Simulation summary

DFT (PBEsol) predicts that ordered Sn₀.₁Ge₀.₃Si₀.₆ (space group Imm2) (+1.5% shear strain between [001] and [010]) has a strain energy of 0.940 meV/atom and a shear stress τ of 0.912 GPa.

r2SCAN+rVV10 predicts that C₄Cl₃CoO₄Si (space group R3) (-1.5% uniaxial strain along [11-20]) has a strain energy of 0.076 meV/atom and a σ (uniaxial, tension positive) of -0.087 GPa.

rev-vdW-DF2 gives Li₂TeCl₆ (space group P3̄1m) (+4.5% uniaxial strain along [1-100]) a strain energy of 4.972 meV/atom and a σ (uniaxial, tension positive) of 1.448 GPa.

DFT (PBEsol) gives FeRh₄AuGa₂ (space group P4/mmm) (-3% biaxial strain in the (001) plane) a strain energy of 10.31 meV/atom and an average in-plane stress (tensile positive) of -4.369 GPa.

PET-OMAD-S (machine-learned potential) predicts that ordered Cs₀.₂₅Rb₀.₂₅Li₀.₅Br (space group Imm2) (+2.4% shear strain between [100] and [010]) has a strain energy of 0.304 meV/atom and a shear stress τ of 0.132 GPa.

r2SCAN meta-GGA gives Pd₂In₃ (space group P3̄m1) (-2.4% biaxial strain in the (0001) plane) (remark: doubtful) a strain energy of 15.09 meV/atom.

DFT (PBEsol) gives Sc₂Al₃BN₆ (space group R3) (+3% biaxial strain in the (0001) plane, other dimensions held) a strain energy of 24.88 meV/atom and an average in-plane stress (tensile positive) of 12.11 GPa.

PET-OMAD-S (machine-learned potential) predicts that In₂Ga₂N₃As (space group P3m1) (+1.6% uniaxial strain along [0001], other dimensions held) has a strain energy of 2.653 meV/atom and a σ (uniaxial, tension positive) of 3.249 GPa.